Calculated properties

Q: What does r2SCAN give for HfSb [P213]?
A: The V/N is 22.1 Å3/atom.